Simulation summary

Calculations on ordered AlP$_{0.5}$As$_{0.5}$ [R3m, no. 160] with GGA-PBE yield an ε(0) of 11.0.

With GGA-PBE, we obtain for ZnGeN$_{2}$ (zinc germanium dinitride) [Pna2$_{1}$, no. 33] (lattice parameters set to ZnSiN$_{2}$ values) an ε(0) of 9.4.